DFT results

Formula	Space group	Case	Method	Remark	Result	expt.
AlBaGeH	No. 156	+1% [0001] uniaxial strain	GGA-PBEsol	-	calculated smallest direct gap 1.191 eV	-
aluminum orthoniobate (AlNbO4)	No. 18	-	DSH	-	calculated smallest direct gap 4.859 eV	-
AlGa2As3	No. 119	ε_biax = -2.4% in the (001) plane	HSE06@PBE	-	calculated smallest direct gap 1.792 eV	-
Al8C2S7O	Cm	-	DD-RSH-CAM	-	calculated smallest direct gap 3.587 eV	-
Bi2GeO5	No. 36	ε_biax = -1.5% in the (001) plane	r²SCAN	-	calculated smallest direct gap 3.045 eV	Bi2GeO5 (orthorhombic, Cmc21): optical gap = 3.35 eV (powder, nanostructure, from absorption edge near 370 nm, nanosheet microflowers, UV-vis diffuse reflectance)
Cu2InFrS2	No. 12	-	HSE	-	calculated smallest direct gap 0.787 eV	-
Ti3Br2Cl4	No. 156	lattice parameters set to Zr3Br2Cl4 values	optB88-vdW	-	calculated smallest direct gap 0.355 eV	-
rocksalt common salt	-	-	vdW-DF2	-	calculated smallest direct gap 4.975 eV	band gap = 8.5 eV (rock-salt, approximate)
Ru4Si3Ge	No. 146	[1-100] axis strained by +2.4%, remaining dimensions unchanged	r²SCAN	-	calculated smallest direct gap 0.373 eV	-
C38H22	No. 14	pressure: 1 GPa	HSE06+D3(BJ)	-	calculated smallest direct gap 1.945 eV; hole mass (harmonic mean over directions) 2.825 m_e	-
NaF5	No. 141	pressure: 10 GPa	GW (G0W0 from r2SCAN)	-	calculated smallest direct gap 2.111 eV; median energy of the optical transitions 2.443 eV	-
Ca2Al2Te5	P-3m1	+0.8% biaxial strain in the (0001) plane	HSE06+D3	-	calculated smallest direct gap 1.009 eV; energy relative to the unstrained cell 1.280 meV/atom; mean in-plane stress, positive in tension 0.579 GPa	-
Zn2Cd3MgS6	No. 156	lattice parameters set to MgCd3Zn2Se6 values	HSE	-	calculated smallest direct gap 2.124 eV; hole mass (harmonic mean over directions) 0.572 m_e	-
α-perfluoromethane	-	ε_biax = +0.5% in the (001) plane	r2SCAN+D3(BJ)	-	calculated smallest direct gap 10.51 eV	-
Rb3TaTe4	I-43m	+2.4% biaxial strain in the (001) plane	vdW-DF2	-	calculated smallest direct gap 1.302 eV	-
zincblende indium monophosphide	-	-	PBEsol+D3	-	calculated smallest direct gap 0.713 eV	band gap = 1.3 eV (p-type)
C3S2	Cmce	-	B1WC	-	calculated smallest direct gap 2.777 eV	-
Al4Ga2InP7	No. 44	-	evGW@r2SCAN	-	calculated smallest direct gap 2.184 eV	-
Pb3ZnTe4	R-3m	-	HSE12	-	calculated smallest direct gap 1.131 eV	-
PbMg5S6	P3m1	-	DFT-LDA	-	calculated smallest direct gap 1.528 eV	-
Sn5STe4	No. 166	(10-10) biaxial strain, ε_∥ = +2%, ε_⊥ = 0	vdW-DF	doubtful: the gap is so narrow that the bands may be crossed or inverted	calculated smallest direct gap 0.193 eV	-
P4Se2S3	No. 15	-	r2SCAN+rVV10	-	calculated smallest direct gap 0.991 eV	-
Sn4Ge4SeSTe6	No. 6	(001) biaxial strain, ε_∥ = +2%, ε_⊥ = 0	GGA-PBEsol	-	calculated smallest direct gap 0.180 eV	-
Ac2SeTeF2	No. 164	-	M06-SX	-	calculated smallest direct gap 2.451 eV; hole mass (harmonic mean over directions) 0.522 m_e	-